We ran DFT (r2SCAN) on La4Co2Sn5 in C2/m and found that its electronic density of states at the Fermi level N(E_F) is 0.34 per eV per atom. We ran DFT (r2SCAN) on Ca3Cu2Zn2Si4 (calcium copper zinc silicide) in Immm, No. 71 and found that its electronic density of states at the Fermi level N(E_F) is 0.30 per eV per atom. When the Au-Zn compound AuZn2 in Cmcm, No. 63 is calculated with DFT (r2SCAN), the electronic density of states at the Fermi level N(E_F) is 0.24 per eV per atom. When ScMnAl in Amm2 is calculated with DFT (r2SCAN), the electronic density of states at the Fermi level N(E_F) is 0.62 per eV per atom.